Formula & Space group & System & Theory & Remark & Volume per atom [Å^3/atom] \\
\hline
tetragonal Hg3SeTe2 & I-4m2 & at 6 GPa & Stillinger-Weber (force field) & - & 28 \\
orthorhombic Sr2InBi5 & Cmmm & - & HSE06 hybrid DFT & - & 31 \\
TaTiNbMo3 & P2/m & - & PET-MAD-S 1.6 (machine-learned potential) & - & 17 \\
tetragonal AgSbH6 & P4/mmm & P4/mmm order with 33% unlike pairs & DFT (PBEsol) & - & 13 \\
tetragonal RhCo3Ag3Cu & P-4m2 & - & DFT (PBEsol) & - & 13 \\
tetragonal TiPtNiZn & I-4m2 & - & SevenNet-0 (machine-learned potential) & doubtful: it relaxed to a cell whose proportions differ from the given one's by over 8% & 14 \\
rhombohedral Sr2PtAl & R3m & - & MACE-MPA-0 (machine-learned potential) & - & 34 \\
tetragonal AgRbLi2Te2 & P4mm & - & vdW-DF & - & 32 \\
orthorhombic Cs2Zn2SbP & Pmmn & - & r2SCAN meta-GGA & - & 32 \\
rhombohedral ScAuTe2 & R-3m & - & PET-OMat-S (machine-learned potential) & - & 27 \\
monoclinic HfTiTa2Si8 & P2 & - & SevenNet-0 (machine-learned potential) & - & 15 \\
tetragonal TlRbLi2Te2 & P4mm & - & DFT-LDA & - & 28 \\